Computed values

Mo (space group Im-3m), +0.5% uniaxial strain along [110] by PET-OMat-S (machine-learned potential) -> strain energy per atom 0.313 meV/atom, uniaxial tensile stress (negative in compression) 1.301 GPa
Ca3AsF3 (space group P2_1/m) by DFT-LDA -> atomic volume 20.3 Å³ per atom